Relaxed structures from a DFT study of these cases:
- an O vacancy with added N near the interface of amorphous Al2O3 on β-Ga2O3(-201)
- an O vacancy near the interface of amorphous Al2O3 on β-Ga2O3(-201)

They can include metastable forms and reference structures, such as a clean host or a free molecule. Learned potentials proposed many of the starting structures, and made any amorphous part.

A periodic cell (Al48Ga60NO161, charge +2, net moment 1 μB), relaxed in r2SCAN:
270
Lattice="10.5862 0 0 0.3246 10.5813 0 0 0 25.3893" pbc="T T T"
Ga 5.967 8.665 0.122
Al 0.456 9.928 0.06
Ga 3.682 6.646 0.25
Ga 7.803 0.131 0.417
Ga 9.872 2.201 0.403
Ga 1.678 4.223 0.483
O 3.373 4.844 0.829
O 5.451 6.932 0.786
O 7.597 9.062 1.034
O 0.977 2.652 1.1
O 0.388 5.51 1.071
O 4.761 9.952 1.1
O 9.57 0.447 1.192
O 6.197 4.016 1.169
O 8.382 6.139 1.169
O 6.649 1.437 1.256
O 3.878 1.906 1.253
O 2.605 7.692 1.288
O 10.488 8.482 1.31
O 1.838 10.43 1.334
O 8.803 3.392 1.377
Ga 6.457 5.881 2.034
Ga 4.34 3.756 2.1
Ga 8.687 8.02 2.191
Ga 3.213 9.273 2.174
Ga 2.08 1.594 2.253
Ga 1.039 7.188 2.264
Ga 5.063 0.791 2.433
Ga 7.269 2.901 2.488
Ga 9.384 4.948 2.477
Ga 10.843 10.106 2.654
O 4.938 5.307 3.135
O 2.76 3.209 3.17
O 7.121 7.356 3.164
O 3.317 0.378 3.308
O 5.508 2.522 3.339
O 9.897 6.714 3.261
O 7.672 4.635 3.355
O 2.074 6.027 3.43
O 4.288 8.186 3.418
O 1.49 8.826 3.417
O 0.625 1.074 3.501
O 9.257 9.441 3.46
O 6.458 10.254 3.507
O 8.331 1.766 3.59
O 10.521 3.926 3.563
Ga 3.785 6.495 3.961
Ga 5.988 8.534 4.016
Ga 1.657 4.357 4.076
Ga 7.795 0.103 4.153
Ga 10.009 2.267 4.157
Ga 9.757 6.887 5.131
Ga 3.198 0.525 5.163
Ga 5.383 2.654 5.196
Ga 7.565 4.775 5.205
Ga 1.387 8.956 5.256
O 4.898 0.967 5.725
O 9.268 5.213 5.733
O 7.079 3.09 5.755
O 0.85 7.283 5.75
O 3.068 9.44 5.764
O 4.228 3.848 5.939
O 1.493 4.492 5.939
O 6.412 5.971 5.937
O 3.666 6.612 5.868
O 8.612 8.062 5.944
O 5.864 8.719 5.899
O 7.693 0.27 5.993
O 2.066 1.723 5.965
O 9.875 2.399 6.002
O 10.8 10.175 5.979
Ga 4.858 5.39 6.929
Ga 7.056 7.498 6.945
Ga 4.105 8.359 6.94
Ga 0.509 1.143 6.978
Ga 8.113 2.035 7.008
Ga 2.684 3.259 6.966
Ga 10.296 4.15 6.987
Ga 1.905 6.239 6.953
Ga 9.237 9.597 6.97
Ga 6.26 10.49 6.969
O 9.327 0.785 8
O 6.561 1.448 8.013
O 0.926 2.907 7.998
O 8.743 3.574 8.025
O 3.113 5.028 7.98
O 0.36 5.662 8.016
O 5.283 7.133 7.967
O 2.535 7.781 7.968
O 7.466 9.239 7.98
O 4.723 9.899 7.99
O 1.538 0.086 8.231
O 3.721 2.208 8.216
O 5.893 4.339 8.213
O 8.082 6.441 8.216
O 10.269 8.544 8.218
Ga 3.243 0.519 8.753
Ga 5.411 2.656 8.766
Ga 7.583 4.772 8.783
Ga 9.782 6.864 8.767
Ga 1.386 8.974 8.754
Ga 9.214 0.916 9.841
Ga 0.804 3.051 9.846
Ga 2.994 5.16 9.832
Ga 5.172 7.276 9.82
Ga 7.354 9.379 9.829
O 0.301 1.385 10.448
O 2.493 3.493 10.427
O 4.674 5.614 10.437
O 6.857 7.71 10.423
O 9.034 9.83 10.426
O 5.87 0.004 10.598
O 3.112 0.669 10.627
O 5.313 2.784 10.637
O 9.679 7.008 10.639
O 4.008 8.469 10.594
O 1.254 9.108 10.623
O 8.081 2.112 10.66
O 10.235 4.233 10.652
O 7.492 4.901 10.664
O 1.845 6.332 10.675
Ga 1.357 0.306 11.63
Ga 6.492 1.534 11.605
Ga 3.527 2.417 11.648
Ga 8.691 3.662 11.645
Ga 2.461 7.9 11.618
Ga 10.091 8.748 11.633
Ga 4.645 10.003 11.595
Ga 5.724 4.542 11.656
Ga 0.275 5.769 11.658
Ga 7.901 6.654 11.664
O 10.714 10.295 12.643
O 4.723 1.179 12.689
O 1.974 1.836 12.694
O 6.938 3.3 12.709
O 4.168 3.95 12.652
O 9.16 5.481 12.739
O 6.347 6.072 12.702
O 8.541 8.182 12.668
O 2.87 9.637 12.657
O 0.696 7.558 12.76
O 5.673 8.942 12.825
O 7.509 0.478 12.854
O 1.29 4.695 12.912
O 3.465 6.888 12.916
O 9.679 2.656 12.975
Ga 9.219 0.916 13.313
Ga 3.003 5.173 13.338
Ga 5.17 7.288 13.421
Ga 7.366 9.364 13.383
Ga 0.825 3.023 13.499
Al 2.783 9.759 14.415
Al 4.631 1.192 14.472
Al 6.761 3.329 14.463
Al 9.178 5.695 14.514
Al 0.601 7.705 14.541
O 6.243 1.724 14.996
O 4.428 10.158 14.95
N 8.428 4.067 15.053
O 0.266 6.032 15.127
O 2.187 8.254 15.15
O 1.288 0.244 15.198
O 9.097 0.932 15.184
O 5.642 4.517 15.172
O 3.02 5.126 15.176
O 7.231 9.488 15.234
O 3.512 2.317 15.327
O 8.013 6.758 15.32
O 5.317 7.37 15.283
O 0.709 2.918 15.381
O 9.997 8.736 15.373
Al 6.424 6.072 15.864
Al 1.903 1.715 16.023
Al 4.088 3.893 16.04
Al 7.206 0.578 16.115
O 9.156 4.096 16.216
Al 5.544 9.027 16.152
Al 10.496 10.269 16.202
Al 9.557 2.335 16.28
Al 1.64 5.397 16.273
Al 8.453 8.301 16.424
Al 2.368 8.35 16.945
O 5.639 0.092 17.081
O 7.867 2.075 17.097
O 0.041 1.297 17.235
O 8.726 10.117 17.205
O 2.562 4.212 17.343
O 6.874 5.219 17.34
O 6.742 8.056 17.325
O 3.955 9.052 17.266
O 1.582 6.816 17.354
O 1.037 9.415 17.485
O 2.591 1.028 17.564
O 5.011 3.503 17.627
O 9.344 7.157 17.67
Al 4.093 0.133 17.937
Al 6.885 3.359 18.05
Al 1.084 0.38 18.325
Al 8.183 5.933 18.258
Al 3.717 4.116 18.686
Al 0.329 7.439 18.692
Al 7.77 0.549 18.8
O 8.415 4.225 18.89
Al 6.614 8.259 19.096
O 6.57 1.918 19.176
O 4.139 5.541 19.633
O 10.667 5.765 19.604
O 4.341 0.44 19.679
O 7.485 6.772 19.659
O 2.064 7.843 19.687
O 4.91 8.339 19.697
O 7.537 9.622 19.683
O 9.122 0.687 19.886
Al 9.776 4.205 19.919
O 10.302 8.588 19.93
O 1.169 0.172 19.991
O 0.348 2.915 20.006
O 3.406 2.942 19.968
Al 3.616 7.163 20.107
Al 5.169 2.057 20.297
Al 4.414 9.704 20.815
Al 10.514 1.242 20.938
Al 1.905 3.085 20.869
Al 1.228 9.101 20.912
Al 9.04 9.597 20.856
O 5.775 3.694 20.97
Al 5.007 5.272 21.337
Al 0.502 5.99 21.298
Al 7.967 6.472 21.332
O 9.253 5.036 21.573
O 1.686 4.715 21.692
O 4.098 6.843 21.787
O 2.922 9.43 21.788
O 8.674 7.955 21.907
O 10.588 10.23 21.931
O 5.383 1.45 21.984
O 1.558 1.831 21.995
O 6.415 6.206 22.045
O 0.938 7.447 22.08
O 5.563 9.287 22.072
O 9.445 2.174 22.231
O 8.139 10.486 22.323
Al 6.154 0.044 22.756
Al 5.579 3.11 22.787
O 4.277 4.394 22.775
Al 5.488 7.62 22.829
Al 8.85 3.654 22.961
Al 9.246 0.612 23.244
Al 2.654 4.756 23.227
O 7.161 3.693 23.5
Al 3.112 9.409 23.584
Al 1.734 1.712 23.722
Al 8.622 8.275 23.661
Al 0.989 7.392 23.826
O 6.92 7.936 23.98
O 3.057 0.529 24.12
O 2.04 3.407 24.178
O 2.202 6.145 24.233
O 9.864 7.028 24.225
O 4.278 8.15 24.185
O 1.539 8.974 24.305
O 0.221 1.02 24.375
O 5.259 2.398 24.424
O 9.745 4.207 24.351
O 9.411 9.704 24.409
O 6.209 10.482 24.509
O 8.26 1.663 24.669
Al 4.488 0.95 25.173
Al 6.801 2.866 25.179
Al 9.569 5.661 25.305

A periodic cell (Al48Ga60NO161, charge +3), relaxed in r2SCAN:
270
Lattice="10.5862 0 0 0.3246 10.5813 0 0 0 25.3893" pbc="T T T"
Ga 5.972 8.653 0.13
Al 0.464 9.911 0.067
Ga 3.689 6.633 0.258
Ga 7.808 0.12 0.425
Ga 9.879 2.187 0.412
Ga 1.685 4.213 0.483
O 3.379 4.832 0.831
O 5.457 6.922 0.792
O 7.602 9.051 1.039
O 0.983 2.642 1.101
O 0.395 5.498 1.073
O 4.765 9.942 1.102
O 9.573 0.437 1.198
O 6.2 4.006 1.167
O 8.388 6.129 1.169
O 6.654 1.429 1.253
O 3.883 1.897 1.253
O 2.609 7.682 1.29
O 10.493 8.472 1.314
O 1.843 10.42 1.336
O 8.808 3.384 1.374
Ga 6.463 5.871 2.037
Ga 4.344 3.747 2.102
Ga 8.692 8.01 2.194
Ga 3.216 9.264 2.174
Ga 2.085 1.585 2.254
Ga 1.042 7.179 2.265
Ga 5.065 0.784 2.433
Ga 7.273 2.894 2.485
Ga 9.389 4.94 2.477
Ga 10.847 10.098 2.659
O 4.942 5.298 3.139
O 2.764 3.199 3.175
O 7.126 7.347 3.17
O 3.32 0.371 3.308
O 5.512 2.515 3.337
O 9.9 6.706 3.262
O 7.674 4.628 3.353
O 2.074 6.021 3.435
O 4.289 8.182 3.421
O 1.494 8.817 3.419
O 0.63 1.066 3.506
O 9.261 9.432 3.466
O 6.459 10.25 3.51
O 8.332 1.763 3.592
O 10.521 3.92 3.568
Ga 3.787 6.489 3.957
Ga 5.99 8.529 4.011
Ga 7.798 0.098 4.15
Ga 1.659 4.35 4.073
Ga 10.011 2.26 4.156
Ga 9.754 6.885 5.127
Ga 3.195 0.524 5.159
Ga 5.381 2.654 5.189
Ga 7.562 4.775 5.198
Ga 1.384 8.954 5.254
O 4.891 0.971 5.731
O 9.26 5.216 5.741
O 7.072 3.095 5.761
O 0.841 7.286 5.761
O 3.06 9.445 5.775
O 4.224 3.846 5.937
O 1.487 4.491 5.94
O 6.41 5.97 5.937
O 3.66 6.613 5.867
O 8.611 8.062 5.946
O 5.859 8.722 5.898
O 7.691 0.272 5.993
O 2.064 1.72 5.969
O 9.872 2.397 6.004
O 10.799 10.173 5.983
Ga 4.852 5.392 6.917
Ga 1.901 6.239 6.948
Ga 7.051 7.501 6.934
Ga 4.1 8.36 6.934
Ga 0.507 1.141 6.973
Ga 8.11 2.034 7.002
Ga 2.681 3.258 6.958
Ga 10.293 4.149 6.98
Ga 9.234 9.598 6.963
Ga 6.255 10.491 6.962
O 9.323 0.785 8.003
O 6.56 1.447 8.02
O 0.921 2.906 7.999
O 8.741 3.571 8.031
O 3.106 5.029 7.975
O 0.357 5.659 8.027
O 5.277 7.137 7.962
O 2.533 7.779 7.979
O 7.462 9.244 7.976
O 4.722 9.898 7.998
O 1.526 0.095 8.249
O 3.708 2.215 8.225
O 5.878 4.347 8.214
O 8.07 6.454 8.221
O 10.259 8.556 8.23
Ga 3.238 0.52 8.748
Ga 5.403 2.659 8.752
Ga 7.574 4.777 8.755
Ga 9.776 6.87 8.75
Ga 1.382 8.976 8.751
Ga 9.211 0.911 9.835
Ga 0.801 3.05 9.836
Ga 2.981 5.17 9.816
Ga 5.153 7.293 9.803
Ga 7.341 9.397 9.812
O 2.477 3.512 10.441
O 4.653 5.636 10.438
O 6.834 7.734 10.421
O 9.013 9.836 10.448
O 0.279 1.404 10.478
O 5.857 0.014 10.596
O 3.097 0.682 10.632
O 5.305 2.795 10.629
O 7.481 4.91 10.645
O 9.668 7.015 10.635
O 3.997 8.483 10.599
O 1.242 9.117 10.629
O 8.089 2.103 10.686
O 10.234 4.22 10.672
O 1.839 6.34 10.682
Ga 1.351 0.312 11.627
Ga 6.478 1.536 11.592
Ga 3.515 2.427 11.639
Ga 8.671 3.672 11.624
Ga 5.708 4.556 11.624
Ga 0.273 5.772 11.634
Ga 7.879 6.67 11.615
Ga 2.454 7.914 11.615
Ga 10.083 8.755 11.635
Ga 4.637 10.013 11.592
O 4.705 1.192 12.682
O 1.95 1.854 12.707
O 6.921 3.318 12.686
O 4.17 3.955 12.661
O 9.143 5.494 12.703
O 6.344 6.08 12.692
O 8.541 8.159 12.704
O 2.859 9.651 12.663
O 10.702 10.315 12.651
O 0.683 7.578 12.772
O 5.669 8.957 12.833
O 7.49 0.487 12.864
O 1.27 4.716 12.93
O 3.454 6.903 12.918
O 9.604 2.729 13.09
Ga 9.2 0.932 13.305
Ga 2.997 5.184 13.319
Ga 5.165 7.296 13.412
Ga 7.363 9.368 13.392
Ga 0.807 3.043 13.504
Al 6.688 3.354 14.415
Al 9.155 5.917 14.409
Al 2.785 9.777 14.416
Al 4.61 1.211 14.458
Al 0.624 7.745 14.549
O 6.219 1.752 14.972
N 8.409 4.223 14.983
O 4.42 10.182 14.952
O 0.233 6.078 15.117
O 1.292 0.264 15.212
O 9.115 0.906 15.183
O 5.662 4.571 15.185
O 3.018 5.141 15.162
O 2.197 8.278 15.166
O 7.226 9.514 15.25
O 3.508 2.342 15.331
O 7.978 6.832 15.318
O 5.286 7.407 15.281
O 0.693 2.924 15.412
O 9.995 8.751 15.393
O 9.231 4.041 15.908
Al 6.402 6.161 15.918
Al 1.921 1.731 16.042
Al 4.084 3.92 16.049
Al 7.174 0.617 16.125
Al 5.524 9.061 16.147
Al 10.547 10.271 16.187
Al 9.559 2.261 16.293
Al 1.647 5.419 16.262
Al 8.44 8.35 16.454
O 7.853 2.209 16.951
Al 2.378 8.355 16.966
O 5.619 0.12 17.07
O 8.674 10.174 17.242
O 10.618 1.281 17.266
O 2.58 4.226 17.332
O 6.947 5.222 17.308
O 1.578 6.821 17.347
O 6.719 8.041 17.329
O 3.958 9.069 17.275
O 1.045 9.423 17.488
O 2.586 1.043 17.582
O 5.031 3.532 17.625
O 9.345 7.178 17.673
Al 4.089 0.144 17.951
Al 6.898 3.366 18.024
Al 8.219 5.939 18.28
Al 1.087 0.375 18.351
Al 3.724 4.115 18.693
Al 0.345 7.43 18.711
O 8.491 4.205 18.811
Al 7.767 0.461 18.871
O 6.615 1.891 19.126
Al 6.595 8.218 19.118
O 4.148 5.54 19.631
O 10.673 5.754 19.605
O 4.367 0.432 19.684
O 7.48 6.734 19.672
O 2.068 7.833 19.675
O 4.9 8.325 19.705
O 7.535 9.559 19.724
O 9.132 0.647 19.913
Al 9.802 4.179 19.915
O 10.309 8.57 19.943
O 1.183 0.149 20.009
O 0.366 2.885 20.002
O 3.421 2.927 19.959
Al 3.61 7.151 20.13
Al 5.209 2.046 20.283
Al 4.423 9.696 20.826
Al 1.922 3.062 20.874
O 5.805 3.682 20.937
Al 1.239 9.079 20.931
Al 9.06 9.552 20.902
Al 10.529 1.217 20.962
Al 5.017 5.253 21.332
Al 0.499 5.966 21.311
Al 7.972 6.443 21.353
O 9.257 5.006 21.56
O 1.691 4.694 21.688
O 4.102 6.818 21.799
O 2.933 9.406 21.792
O 8.69 7.922 21.923
O 5.424 1.435 21.966
O 1.568 1.81 22
O 10.604 10.2 21.95
O 6.417 6.186 22.053
O 0.952 7.425 22.079
O 5.574 9.27 22.075
O 9.456 2.148 22.234
O 8.154 10.456 22.335
O 4.28 4.351 22.743
Al 6.168 0.024 22.764
Al 5.595 3.087 22.782
Al 5.493 7.604 22.842
Al 8.859 3.624 22.97
Al 2.666 4.737 23.224
Al 9.256 0.593 23.263
O 7.168 3.677 23.493
Al 3.119 9.393 23.594
Al 1.743 1.697 23.731
Al 8.63 8.254 23.682
Al 1.002 7.374 23.83
O 6.926 7.919 23.987
O 3.067 0.514 24.119
O 2.051 3.392 24.179
O 2.216 6.127 24.23
O 9.876 7.009 24.229
O 4.285 8.136 24.19
O 9.756 4.194 24.347
O 1.546 8.957 24.308
O 0.229 1.004 24.38
O 5.267 2.379 24.416
O 9.418 9.686 24.421
O 6.216 10.466 24.512
O 8.268 1.65 24.667
Al 4.495 0.936 25.177
Al 6.804 2.852 25.181
Al 9.575 5.643 25.309

A periodic cell (Al48Ga60NO161, charge +3), relaxed in r2SCAN:
270
Lattice="10.5862 0 0 0.3246 10.5813 0 0 0 25.3893" pbc="T T T"
Al 0.483 9.941 0.044
Ga 5.978 8.681 0.11
Ga 3.7 6.654 0.248
Ga 7.849 0.143 0.441
Ga 9.899 2.252 0.372
Ga 1.727 4.24 0.427
O 3.411 4.851 0.82
O 5.467 6.941 0.773
O 7.618 9.065 1.011
O 1.019 2.673 1.054
O 0.441 5.521 1.053
O 4.778 9.96 1.092
O 9.606 0.474 1.187
O 6.207 4.022 1.191
O 8.41 6.129 1.16
O 6.671 1.435 1.277
O 3.884 1.903 1.27
O 2.615 7.697 1.275
O 10.499 8.493 1.308
O 1.862 10.432 1.319
O 8.782 3.38 1.381
Ga 6.454 5.88 2.032
Ga 4.343 3.758 2.113
Ga 2.086 1.602 2.241
Ga 1.046 7.179 2.242
Ga 8.698 8.017 2.184
Ga 3.216 9.273 2.175
Ga 5.069 0.789 2.451
Ga 7.272 2.893 2.527
Ga 9.371 4.943 2.479
Ga 10.851 10.105 2.64
O 4.941 5.309 3.14
O 7.127 7.353 3.149
O 2.764 3.208 3.175
O 3.322 0.367 3.308
O 9.9 6.703 3.255
O 5.509 2.515 3.354
O 7.672 4.628 3.37
O 2.072 6.028 3.428
O 4.29 8.181 3.414
O 1.495 8.822 3.409
O 0.637 1.074 3.489
O 9.264 9.437 3.453
O 6.464 10.243 3.511
O 8.335 1.755 3.612
O 10.517 3.916 3.552
Ga 3.781 6.492 3.96
Ga 5.99 8.523 4.011
Ga 1.65 4.357 4.065
Ga 7.801 0.088 4.16
Ga 10.018 2.255 4.16
Ga 9.748 6.863 5.123
Ga 3.186 0.501 5.16
Ga 5.373 2.63 5.209
Ga 7.557 4.751 5.216
Ga 1.375 8.933 5.246
O 4.884 0.944 5.733
O 9.259 5.193 5.742
O 7.067 3.069 5.772
O 0.835 7.264 5.755
O 3.052 9.419 5.77
O 4.213 3.822 5.946
O 1.476 4.469 5.936
O 6.399 5.943 5.943
O 3.652 6.591 5.869
O 8.599 8.035 5.941
O 5.852 8.695 5.897
O 7.681 0.244 6.003
O 2.051 1.691 5.972
O 9.865 2.373 6.008
O 10.786 10.145 5.984
Ga 4.838 5.367 6.926
Ga 7.042 7.471 6.937
Ga 4.087 8.33 6.934
Ga 0.495 1.11 6.979
Ga 8.1 2.003 7.014
Ga 2.665 3.232 6.959
Ga 10.281 4.121 6.985
Ga 1.886 6.212 6.951
Ga 9.224 9.564 6.97
Ga 6.244 10.459 6.967
O 9.308 0.75 8.012
O 6.543 1.417 8.026
O 0.907 2.876 8
O 8.73 3.542 8.037
O 3.088 4.997 7.981
O 0.344 5.626 8.03
O 5.264 7.103 7.965
O 2.52 7.749 7.973
O 7.448 9.203 7.979
O 4.709 9.864 7.994
O 3.689 2.179 8.221
O 5.864 4.313 8.22
O 8.058 6.416 8.225
O 10.243 8.511 8.235
O 1.51 0.056 8.252
Ga 3.224 0.483 8.745
Ga 5.38 2.626 8.752
Ga 7.559 4.742 8.769
Ga 9.761 6.826 8.77
Ga 1.366 8.934 8.754
Ga 9.185 0.857 9.85
Ga 0.777 3.003 9.837
Ga 2.945 5.122 9.827
Ga 5.137 7.233 9.809
Ga 7.323 9.325 9.819
O 2.455 3.457 10.447
O 4.623 5.578 10.436
O 6.816 7.666 10.44
O 8.993 9.775 10.448
O 0.26 1.353 10.474
O 3.092 0.619 10.627
O 5.265 2.743 10.632
O 3.969 8.407 10.6
O 1.218 9.056 10.63
O 6.157 10.524 10.598
O 8.056 2.051 10.694
O 10.212 4.158 10.702
O 7.452 4.856 10.658
O 1.8 6.297 10.672
O 9.637 6.939 10.657
Ga 1.326 0.235 11.606
Ga 6.445 1.475 11.589
Ga 3.509 2.375 11.647
Ga 8.635 3.617 11.646
Ga 5.656 4.506 11.627
Ga 2.431 7.836 11.632
Ga 10.062 8.695 11.647
Ga 4.607 9.939 11.583
Ga 0.246 5.727 11.658
Ga 7.854 6.589 11.657
O 2.835 9.573 12.641
O 10.668 10.267 12.637
O 4.714 1.138 12.7
O 1.959 1.764 12.673
O 6.853 3.256 12.682
O 4.131 3.911 12.702
O 6.304 6.006 12.714
O 8.518 8.09 12.694
O 9.078 5.369 12.764
O 0.644 7.513 12.791
O 5.621 8.878 12.839
O 7.441 0.414 12.853
O 1.248 4.668 12.912
O 3.419 6.822 12.952
O 9.582 2.647 13.091
Ga 9.153 0.853 13.345
Ga 7.328 9.286 13.331
Ga 0.798 2.969 13.36
Ga 2.948 5.12 13.449
Ga 5.128 7.217 13.44
Al 6.526 3.364 14.39
Al 2.738 9.685 14.389
Al 4.672 1.125 14.479
Al 9.166 5.584 14.509
Al 0.537 7.656 14.588
O 4.38 10.114 14.928
O 6.279 1.72 15.03
N 8.29 3.889 15.077
O 10.754 5.99 15.143
O 1.27 0.216 15.153
O 8.947 0.778 15.17
O 2.125 8.222 15.167
O 7.228 9.338 15.216
O 3.625 2.3 15.331
O 0.933 2.873 15.252
O 5.555 4.544 15.263
O 2.87 5.071 15.273
O 5.274 7.333 15.312
O 7.951 6.55 15.362
O 9.927 8.705 15.453
Al 2.081 1.595 15.882
Al 7.202 0.415 15.969
O 8.533 3.075 16.012
Al 6.324 6.051 15.994
Al 4.008 3.909 16.157
Al 5.482 8.977 16.155
Al 10.394 10.338 16.225
Al 8.409 8.13 16.365
Al 10.293 2.844 16.481
Al 1.457 5.283 16.484
O 5.593 0.057 16.97
Al 2.304 8.347 16.965
O 10.583 1.339 17.251
O 10.635 4.319 17.309
O 6.737 8.053 17.34
O 3.917 9.03 17.265
O 8.627 10.406 17.287
O 2.633 4.199 17.438
O 1.507 6.836 17.389
O 2.599 1.012 17.512
O 6.806 5.327 17.529
O 0.983 9.473 17.462
O 5.013 3.546 17.703
O 9.307 7.2 17.696
Al 4.094 0.109 17.899
Al 1.085 0.413 18.311
Al 8.204 5.999 18.377
Al 6.658 3.756 18.613
Al 0.332 7.488 18.736
Al 3.744 4.152 18.773
Al 7.773 0.489 18.896
O 8.479 4.277 18.918
O 6.684 1.925 18.971
Al 10.234 4.211 19.042
Al 6.602 8.267 19.133
O 4.406 0.465 19.633
O 4.032 5.65 19.619
O 10.679 5.838 19.623
O 2.052 7.985 19.63
O 7.493 6.826 19.748
O 4.893 8.366 19.707
O 7.51 9.623 19.751
O 9.126 0.706 19.936
O 0.453 2.919 19.888
O 10.266 8.643 19.939
O 1.169 0.21 19.977
O 3.461 2.934 20.021
Al 3.536 7.244 20.149
Al 5.2 2.089 20.163
O 5.865 3.93 20.268
Al 4.415 9.741 20.794
Al 10.523 1.294 20.947
Al 1.928 3.082 20.866
Al 1.212 9.143 20.903
Al 9.047 9.617 20.939
Al 5.066 5.349 21.183
Al 0.337 5.862 21.375
Al 8.009 6.519 21.43
O 1.687 4.694 21.674
O 9.245 5.239 21.844
O 4.104 6.859 21.795
O 2.929 9.442 21.765
O 5.531 1.649 21.891
O 10.61 10.256 21.946
O 1.557 1.833 21.982
O 6.409 6.224 22.041
O 0.93 7.374 22.021
O 8.668 8.046 21.96
O 5.562 9.38 22.065
O 9.491 2.223 22.245
O 7.832 0.003 22.321
O 4.361 4.307 22.516
Al 6.177 0.132 22.737
Al 5.499 7.666 22.822
Al 8.899 3.738 22.926
Al 5.589 3.103 22.954
Al 2.748 4.781 23.125
Al 9.268 0.666 23.255
O 7.18 3.705 23.483
Al 3.127 9.434 23.57
Al 1.757 1.742 23.71
Al 8.652 8.282 23.723
Al 1.032 7.381 23.765
O 6.932 7.954 23.975
O 3.083 0.555 24.098
O 2.164 3.434 24.124
O 2.29 6.148 24.177
O 9.91 7.035 24.242
O 4.304 8.194 24.172
O 1.554 8.973 24.271
O 0.25 1.045 24.369
O 9.772 4.151 24.411
O 9.431 9.735 24.41
O 5.279 2.414 24.509
O 6.206 10.521 24.478
O 8.27 1.672 24.679
Al 4.492 0.929 25.207
Al 6.871 2.862 25.248
Al 9.616 5.658 25.308
